[r²SCAN+D3(BJ)] rhombohedral InGaZnO₄ (IGZO) [R3m]: static dielectric constant ε_0 = 10